- Na₃PaPu₃Se₈ (space group R3̄m): r2SCAN+rVV10 shifted to the HSE06 gap calculated absorption edge offset above E_g 0.00 eV, direct optical absorption onset E_onset at 10 μm⁻¹ 1.75 eV, α_dir(589 nm) 2.7 per μm, ideal solar cell efficiency for a 0.5 μm thick absorber with direct absorption only 25.0 %
- RbK₂US₄ (space group P2/m): r2SCAN+rVV10 shifted to the HSE06 gap calculated absorption edge offset above E_g 0.49 eV, direct optical absorption onset E_onset at 10 μm⁻¹ 3.31 eV, α_dir(589 nm) 0.00 per μm, ideal solar cell efficiency for a 0.5 μm thick absorber with direct absorption only 6.9 %
- Ba₄AsPCl₂ (space group P2/m): r2SCAN+rVV10 shifted to the HSE06 gap calculated absorption edge offset above E_g 0.05 eV, direct optical absorption onset E_onset at 10 μm⁻¹ 2.46 eV, α_dir(589 nm) 7.6 per μm, ideal solar cell efficiency for a 0.5 μm thick absorber with direct absorption only 27.1 %
- C12H12CuN12 (space group C2/c): r2SCAN+rVV10 shifted to the HSE06 gap calculated absorption edge offset above E_g 0.01 eV, direct optical absorption onset E_onset at 10 μm⁻¹ 3.32 eV, α_dir(589 nm) 0.00 per μm, ideal solar cell efficiency for a 0.5 μm thick absorber with direct absorption only 5.0 %
- CuScS₂ (space group R3m): r2SCAN shifted to the HSE06 gap calculated absorption edge offset above E_g 1.06 eV, direct optical absorption onset E_onset at 10 μm⁻¹ 2.73 eV, α_dir(589 nm) 0.00 per μm, ideal solar cell efficiency for a 0.5 μm thick absorber with direct absorption only 5.0 %
- AgAlTeSe (space group I212121): r2SCAN+rVV10 shifted to the HSE06 gap calculated absorption edge offset above E_g 0.09 eV, direct optical absorption onset E_onset at 10 μm⁻¹ 3.36 eV, α_dir(589 nm) 0.51 per μm, ideal solar cell efficiency for a 0.5 μm thick absorber with direct absorption only 18.1 %
- RbNa₃Ga₄Se₆ (space group C2/m): r2SCAN+rVV10 shifted to the HSE06 gap calculated absorption edge offset above E_g 0.15 eV, direct optical absorption onset E_onset at 10 μm⁻¹ 3.12 eV, α_dir(589 nm) 0.00 per μm, ideal solar cell efficiency for a 0.5 μm thick absorber with direct absorption only 15.8 %
- Sn₄GeS₅ (space group I4): r2SCAN shifted to the HSE06 gap calculated absorption edge offset above E_g 0.03 eV, direct optical absorption onset E_onset at 10 μm⁻¹ 1.05 eV, α_dir(589 nm) 46 per μm, ideal solar cell efficiency for a 0.5 μm thick absorber with direct absorption only 23.0 %
- BaNiCl₅ (space group Immm): r2SCAN+U+rVV10 shifted to the HSE06 gap calculated absorption edge offset above E_g 0.20 eV, direct optical absorption onset E_onset at 10 μm⁻¹ 1.91 eV, α_dir(589 nm) 20 per μm, ideal solar cell efficiency for a 0.5 μm thick absorber with direct absorption only 24.6 %
- La₂SiAt₂ (space group P3̄m1): r2SCAN+rVV10 shifted to the HSE06 gap calculated absorption edge offset above E_g 0.12 eV, direct optical absorption onset E_onset at 10 μm⁻¹ 0.74 eV, α_dir(589 nm) 28 per μm, ideal solar cell efficiency for a 0.5 μm thick absorber with direct absorption only 16.8 %
- Mg₂RuH₄ (space group Cmcm): r2SCAN shifted to the HSE06 gap calculated absorption edge offset above E_g 1.34 eV, direct optical absorption onset E_onset at 10 μm⁻¹ 3.12 eV, α_dir(589 nm) 0.00 per μm, ideal solar cell efficiency for a 0.5 μm thick absorber with direct absorption only 2.3 %
- Tl3Np3ZrS8 (space group R-3m): r2SCAN+rVV10 shifted to the HSE06 gap calculated absorption edge offset above E_g 0.09 eV, direct optical absorption onset E_onset at 10 μm⁻¹ 1.73 eV, α_dir(589 nm) 23 per μm, ideal solar cell efficiency for a 0.5 μm thick absorber with direct absorption only 25.2 %
- Sr3AsN (space group C2/m): r2SCAN+rVV10 shifted to the HSE06 gap calculated absorption edge offset above E_g 0.33 eV, direct optical absorption onset E_onset at 10 μm⁻¹ 2.26 eV, α_dir(589 nm) 6.7 per μm, ideal solar cell efficiency for a 0.5 μm thick absorber with direct absorption only 24.2 %
- Bi2Sn2S5 (space group P-3m1): r2SCAN+rVV10 shifted to the HSE06 gap calculated absorption edge offset above E_g 0.13 eV, direct optical absorption onset E_onset at 10 μm⁻¹ 1.33 eV, α_dir(589 nm) 42 per μm, ideal solar cell efficiency for a 0.5 μm thick absorber with direct absorption only 21.5 %
- Cs₃Pm₂ErTe₆ (space group C2/m): r2SCAN+rVV10 shifted to the HSE06 gap (remark: 4f levels left out) calculated absorption edge offset above E_g 0.82 eV, direct optical absorption onset E_onset at 10 μm⁻¹ 2.79 eV, α_dir(589 nm) 0.00 per μm, ideal solar cell efficiency for a 0.5 μm thick absorber with direct absorption only 6.0 %
- CdNi₂AsO₆ (space group P1): r2SCAN+U shifted to the HSE06 gap calculated absorption edge offset above E_g 0.03 eV, direct optical absorption onset E_onset at 10 μm⁻¹ 2.13 eV, α_dir(589 nm) 4.3 per μm, ideal solar cell efficiency for a 0.5 μm thick absorber with direct absorption only 20.1 %
- Cs₈Bi₂Te (space group Immm): r2SCAN shifted to the HSE06 gap + spin-orbit coupling calculated absorption edge offset above E_g 0.39 eV, direct optical absorption onset E_onset at 10 μm⁻¹ 1.64 eV, α_dir(589 nm) 24 per μm, ideal solar cell efficiency for a 0.5 μm thick absorber with direct absorption only 13.2 %
- Rb₂La₂USe₆ (space group C2/m): r2SCAN+rVV10 shifted to the HSE06 gap calculated absorption edge offset above E_g 0.87 eV, direct optical absorption onset E_onset at 10 μm⁻¹ 3.90 eV, α_dir(589 nm) 0.00 per μm, ideal solar cell efficiency for a 0.5 μm thick absorber with direct absorption only 2.9 %
- GeS (space group Fddd): r2SCAN shifted to the HSE06 gap calculated absorption edge offset above E_g 0.25 eV, direct optical absorption onset E_onset at 10 μm⁻¹ 1.69 eV, α_dir(589 nm) 22 per μm, ideal solar cell efficiency for a 0.5 μm thick absorber with direct absorption only 26.2 %
- Sr₂Ca₂P₂O (space group I4/mmm): r2SCAN shifted to the HSE06 gap calculated absorption edge offset above E_g 0.02 eV, direct optical absorption onset E_onset at 10 μm⁻¹ 3.06 eV, α_dir(589 nm) 3.8 per μm, ideal solar cell efficiency for a 0.5 μm thick absorber with direct absorption only 24.3 %
- Nd₂US₅ (space group Pnma): r2SCAN shifted to the HSE06 gap (remark: 4f levels left out) calculated absorption edge offset above E_g 0.17 eV, direct optical absorption onset E_onset at 10 μm⁻¹ 3.43 eV, α_dir(589 nm) 2.0 per μm, ideal solar cell efficiency for a 0.5 μm thick absorber with direct absorption only 26.1 %
- RbTmHgTe₃ (space group Cmcm): r2SCAN+rVV10 shifted to the HSE06 gap (remark: 4f levels left out) calculated absorption edge offset above E_g 0.17 eV, direct optical absorption onset E_onset at 10 μm⁻¹ 2.94 eV, α_dir(589 nm) 2.8 per μm, ideal solar cell efficiency for a 0.5 μm thick absorber with direct absorption only 25.3 %
- KYTeS (space group R3m): r2SCAN+rVV10 shifted to the HSE06 gap calculated absorption edge offset above E_g 0.95 eV, direct optical absorption onset E_onset at 10 μm⁻¹ 3.00 eV, α_dir(589 nm) 0.00 per μm, ideal solar cell efficiency for a 0.5 μm thick absorber with direct absorption only 3.3 %
- GeSi₂As₃ (space group C2/m): r2SCAN+rVV10 shifted to the HSE06 gap calculated absorption edge offset above E_g 0.45 eV, direct optical absorption onset E_onset at 10 μm⁻¹ 2.51 eV, α_dir(589 nm) 3.0 per μm, ideal solar cell efficiency for a 0.5 μm thick absorber with direct absorption only 18.1 %
- Mg4SnSi (space group P4/mmm): r2SCAN shifted to the HSE06 gap + spin-orbit coupling calculated absorption edge offset above E_g 1.63 eV, direct optical absorption onset E_onset at 10 μm⁻¹ 2.35 eV, α_dir(589 nm) 3.1 per μm, ideal solar cell efficiency for a 0.5 μm thick absorber with direct absorption only 0.2 %
- Na₂InPuF₈ (space group Pmmm): r2SCAN shifted to the HSE06 gap calculated absorption edge offset above E_g 2.45 eV, direct optical absorption onset E_onset at 10 μm⁻¹ 5.56 eV, α_dir(589 nm) 0.00 per μm, ideal solar cell efficiency for a 0.5 μm thick absorber with direct absorption only 3.6 %
- Ca₅N₂Se₂ (space group C2/m): r2SCAN shifted to the HSE06 gap calculated absorption edge offset above E_g 0.33 eV, direct optical absorption onset E_onset at 10 μm⁻¹ 3.18 eV, α_dir(589 nm) 0.14 per μm, ideal solar cell efficiency for a 0.5 μm thick absorber with direct absorption only 14.8 %
- Ba₃Sc₂PuO₉ (space group P3̄m1): r2SCAN shifted to the HSE06 gap calculated absorption edge offset above E_g 0.31 eV, direct optical absorption onset E_onset at 10 μm⁻¹ 4.14 eV, α_dir(589 nm) 0.00 per μm, ideal solar cell efficiency for a 0.5 μm thick absorber with direct absorption only 4.4 %
- Ag2MnAuCl8 (space group P-1): r2SCAN+U shifted to the HSE06 gap calculated absorption edge offset above E_g 0.11 eV, direct optical absorption onset E_onset at 10 μm⁻¹ 1.64 eV, α_dir(589 nm) 29 per μm, ideal solar cell efficiency for a 0.5 μm thick absorber with direct absorption only 29.1 %
- Ag₂Se (space group Cmcm): r2SCAN shifted to the HSE06 gap calculated absorption edge offset above E_g 0.39 eV, direct optical absorption onset E_onset at 10 μm⁻¹ 2.09 eV, α_dir(589 nm) 11 per μm, ideal solar cell efficiency for a 0.5 μm thick absorber with direct absorption only 24.0 %
- Tl₃Er₂YS₆ (space group C2/m): r2SCAN+rVV10 shifted to the HSE06 gap (remark: 4f levels left out) calculated absorption edge offset above E_g 1.32 eV, direct optical absorption onset E_onset at 10 μm⁻¹ 3.69 eV, α_dir(589 nm) 0.00 per μm, ideal solar cell efficiency for a 0.5 μm thick absorber with direct absorption only 1.3 %
- Zr2NiPdSn2 (space group Pm): r2SCAN shifted to the HSE06 gap calculated absorption edge offset above E_g 0.72 eV, direct optical absorption onset E_onset at 10 μm⁻¹ 1.46 eV, α_dir(589 nm) 44 per μm, ideal solar cell efficiency for a 0.5 μm thick absorber with direct absorption only 6.5 %